Simulation summary

When a surface Mo atom (bonded to 10 Mo, and to N and Sn of the adsorbate; 0.2 Å above the adsorbate-free surface's top heavy atom; one of 2 alike) beside intact adsorbed Sn(NMe2)4 on bare Mo(110) slab (surface coverage 0.89 nm⁻²) is calculated with r²SCAN on r²SCAN+rVV10 geometries (remark: at best metastable, as a reacted form is lower), the ground-state Bader charge of Mo is 0.25 e and the Mo Bader charge (core-hole state, incl. hole charge) is -0.20 e. When Ti-site Mo in amorphous Ti$_{42}$Si$_{8}$N$_{50}$ (site average) is calculated with r²SCAN (remark: a learned potential made the glass), the atoms-in-molecules (AIM) charge on Mo is 1.20 e, the atoms-in-molecules (AIM) volume of Mo is 13.9 Å³, the μ(Mo) is 0.0 μ_B and the minimum interatomic distance to Mo is 2.04 Å. We ran r²SCAN on Mo on Ir's site at the top of the slip by 1/6[11-2] on (111) in Ir (Fm-3m) and found that its Bader charge of Mo at the site nearest the fault plane is 1.21 e, its d$_{min}$(Mo–X) at the site nearest the fault plane, X = any neighboring atom is 2.667 Å, its Q$_{Bader}$(Mo), far from the fault is 1.22 e, its distance between Mo and its closest neighboring atom, far from the fault is 2.701 Å and its relaxation volume far from the fault is 0.9 Å³. We ran r²SCAN on r²SCAN+rVV10 geometries on a Mo atom (bonded to 2 O and 2 Cl, and to O of the surface) of intact adsorbed MoO2Cl2 on hydroxylated w-ZnO(0001) with a bridging OH coverage of 5.6 nm⁻² (surface coverage 0.92 nm⁻²) (remark: the slab has an unscreened polarization field; partly dissociated, with a bond stretched by over 18%; a bond of the surface opens) and found that its ground-state Bader charge of Mo is 2.55 e. We ran r²SCAN on r²SCAN+rVV10 geometries on a Mo atom (in ClMoO2; bonded to 2 O and Cl, and to O of the surface) of the adsorbed product of the step O-H* + MoO2Cl2 → O-MoO2Cl* + HCl on OH-terminated bixbyite In$_{2}$O$_{3}$(111) with a bridging OH density of 3.4 nm⁻² (surface coverage 0.56 nm⁻²) (remark: the product may have lower forms) and found that its ground-state Bader charge of Mo is 2.56 e. We ran r²SCAN on an extra Mo atom in amorphous TiO2 (charge +4, mean over cells' lowest sites) (remark: a learned potential made the glass; charge or spin leaves the guest in some cells) and found that its atoms-in-molecules (AIM) charge on Mo is 2.42 e and its total magnetization is 2 μ_B. When an interstitial Mo atom in organosilicate glass (SiCOH) with 25% CH$_{2}$ bridges (q = +1, cell-to-cell mean) is calculated with r²SCAN (remark: the glass is a bond-switching model), the Bader charge of Mo in the initial state of the migration is 1.26 e, the net spin moment at the start of migration is 3.7 μ_B, the nearest-neighbour distance of Mo in the initial state of migration is 1.85 Å and the strain energy of the amorphous host at the initial state of the hop is 3.78 eV. We ran r²SCAN on r²SCAN+rVV10 geometries on a Mo atom (in Cl3MoO; bonded to O and 3 Cl, and to O of the surface) of the adsorbed product of the step O-H* + MoOCl4 → O-MoOCl3* + HCl on α-cristobalite SiO$_{2}$(101) slab with single (Q3) silanols at a coverage of 4.9 nm⁻² (surface coverage 0.61 nm⁻²) (remark: the product may have lower forms) and found that its ground-state Bader charge of Mo is 2.51 e. When carbon replacing sulfur in 2H-molybdenum disulfide (P6$_{3}$/mmc, no. 194) (2H polytype, at the measured lattice, charge -2, atom: Mo with 1 C at 2.02 Å and 5 S at 2.42 Å, 2.0 Å from the defect) is calculated with r²SCAN, the ground-state Bader charge of Mo is 1.31 e and the Bader charge difference Δq of Mo (defective minus pristine crystal) is 0.05 e. We ran r²SCAN on amorphous TaN with one added Mo atom (inserted into the largest voids, then relaxed, average over sites) (remark: a learned potential made the glass) and found that its Bader charge of Mo at rest is 0.60 e, its QTAIM atomic volume of Mo at the equilibrium position is 15.0 Å³, its local magnetic moment of Mo in the relaxed position is 0.0 μ_B and its shortest interatomic distance from Mo after relaxation is 2.05 Å. We ran r²SCAN on substitutional Mo on the Pt site at the (111) intrinsic stacking fault in Pt (platinum) (Fm$\bar{3}$m, no. 225) and found that its Bader charge of Mo at the site nearest the fault plane is 1.36 e, its d$_{min}$(Mo–X) at the site nearest the fault plane, X = any neighboring atom is 2.746 Å, its Q$_{Bader}$(Mo), far from the fault is 1.37 e, its distance between Mo and its closest neighboring atom, far from the fault is 2.736 Å and its relaxation volume far from the fault is -0.4 Å³. When amorphous Ru$_{80}$P$_{20}$ with one added Mo atom (inserted into the largest voids, then relaxed, average over sites) is calculated with r²SCAN (remark: a learned potential made the glass), the Bader effective charge of Mo at the easiest hop's saddle, positive for electron loss is 0.89 e, the Bader volume of Mo at the saddle point of the lowest-barrier hop is 13.1 Å³, the Mo magnetic moment at the saddle point of the easiest hop is 0.0 μ_B and the distance from Mo to its nearest atom at the easiest hop's saddle is 2.45 Å. When a Mo atom (in ClMoO2; bonded to 2 O and Cl, and to O of the surface) of reacted MoO2Cl2 (split into ClMoO2 (on Ga and O) and Cl (on Zn)) on bare amorphous InGaZnO$_{4}$ substrate (surface coverage 0.86 nm⁻²) is calculated with r²SCAN on r²SCAN+rVV10 geometries (remark: one small patch, and a learned potential made the glass; other products may be lower; less sure, as electrons probably drifted into a level that the hole pulls down), the Mo Bader charge (core-hole state, incl. hole charge) is 2.22 e and the Bader electrons gained by the adsorbate upon core-hole creation (overestimates the charge transfer) is 0.66. We ran r²SCAN+rVV10 on Mo (single atom) / free-standing pristine 1L 1H-MoS$_{2}$ (relaxed adsorption geometry) and found that its atoms-in-molecules (AIM) charge on Mo is 0.92 e, its Mo magnetic moment (Hirshfeld) is 2.90 μ_B, its total magnetization is 4 μ_B, its shortest Mo–S distance d$_{min}$ is 2.27 Å and its shortest Mo-Mo distance is 2.82 Å. We ran r²SCAN on molybdenum diffusion by exchange with a vacancy in NbC (niobium carbide) (Fm$\bar{3}$m, no. 225) (on the Nb sublattice, in a pair with one Nb vacancy) and found that its Bader charge on Mo at the saddle point is 1.35 e, its m_Mo at the TS is 0.0 μ_B, its relaxation volume ΔV$_{rel}$ at the transition state is 3.5 Å³, its closest Mo-C contact in the saddle-point configuration is 2.07 Å and its closest Mo-Nb contact in the saddle-point configuration is 2.67 Å. When Ti-site Mo in amorphous Ru$_{50}$Ti$_{50}$ (site average) is calculated with r²SCAN (remark: a learned potential made the glass), the atoms-in-molecules (AIM) charge on Mo is 0.36 e, the atoms-in-molecules (AIM) volume of Mo is 15.1 Å³, the μ(Mo) is 0.0 μ_B and the minimum interatomic distance to Mo is 2.51 Å.